First-principles data

With SevenNet-l3i5 (machine-learned potential), we obtain for SrPd2GaP (I4mm) a lowest optical phonon at the zone centre (negative if imaginary) of 70.30 cm⁻¹.